In experiments on Ge (Fd-3m), the defect level below the conduction band is 0.012 eV (for P, shallow donor). In experiments on Ge (diamond, Fd-3m), the defect level below the conduction band is 0.012 eV (for P, donor). We ran DD-RSH-CAM + a hydrogenic model with r2SCAN's band mass on substitutional P (P$_\text{Ge}$) in Ge-I (remark: an unsure finite-size correction; spin-orbit coupling matters here, and is left out; too shallow, from the light mass at Γ; not converged with the cell's size; this method missed its lab check) and found that its charge-state transition level (+/0) referenced to the VBM is 0.71 eV and its charge-state transition level (+/0) under the CBM is 0.00 eV.
We ran r2SCAN + Boltzmann transport with a constant mean free path on hexagonal B$_2$Ti (r2SCAN-optimized geometry) (remark: not checked against measurements) and found that its orbital MR (B ⊥ I, Bλ = 100 T nm, three-axis average) is 2.8 %, its orbital MR (B ⊥ I, Bλ = 1000 T nm, three-axis average) is 100 %, its orbital LMR at B × MFP = 100 T nm (mean of three axes) is 2.1 % and its orbital LMR at B × MFP = 1000 T nm (mean of three axes) is 50 %.
When the reaction O-H* + MoCl5 → O-MoCl4* + HCl at a full inhibitor layer of (dimethylamino)trimethylsilane (bound by SiMe3(NMe2) + H* → SiC3H9* + C2H7N; 2.5 per nm²), less one molecule per cell, on amorphous HfO$_2$ with 6.7 OH/nm² (cell footprint 1.19 nm², gas pressure set to 10 Pa) is calculated with transition-state theory on rev-vdW-DF2//r2SCAN+rVV10 (remark: not checked against measurements; from a constrained structure, not a true saddle; one patch of a glass that a learned potential made; the true top may be higher; with estimated vibrations), the log10(net TOF / s⁻¹) at 250 °C, without competing reactions is -4.1, the log10(net TOF / s⁻¹) at 400 °C, without competing reactions is -2.1 and the log10(net TOF / s⁻¹) at 550 °C, without competing reactions is -2.1.
When gaseous HfCpH (name: (cyclopentadienyl)hydridohafnium) is calculated with ωB97M-V//ωB97X-D3(BJ) (remark: not checked against measurements; a ground state's spin is unsure; spin-contaminated; a structure keeps a stray imaginary mode), the ionization energy without geometry relaxation is 6.60 eV, the IP_ad is 6.23 eV, the vertical EA is 0.27 eV and the EA_ad is 0.30 eV.